[LDA] Au3In2Bi (Cmcm), (010) surface, 11.5 Å film (remark: doubtful: it includes the strain energy of another functional's geometry): γ_surf = 0.91 J/m2
[GAM] Cd3Zn2S2Te3 (R3m), (11-20) surface, 6.4 Å film: ionization potential (IP) = 5.41 eV